DFT results

With r2SCAN+rVV10 and HSE06, we obtain for CrSBr (chromium thiobromide) (Pmmn) a static k value of 9.1.

Calculations on Na2CoGeO4 (Pc) with r2SCAN+U and HSE06 yield a static k value of 5.9.

With r²SCAN, we obtain for BaBiO2Cl (Cmcm) a static k value of 12.1.

Calculations on ordered CuAlTe0.5Se1.5 (C2) with r²SCAN yield a static k value of 9.3.

Calculations on Fe3F8·2H2O (P-1) with r2SCAN+U and HSE06 yield a static k value of 6.8.

Calculations on ordered Mg0.5Zn0.5O (Pmc21) with r²SCAN yield a static k value of 7.0.

Calculations on AuV3O9 (C2/c) with r²SCAN yield a static k value of 8.0.

Calculations on Sb2TeSe2 (R-3m) with r2SCAN and r2SCAN+rVV10 yield a static k value of 248.0.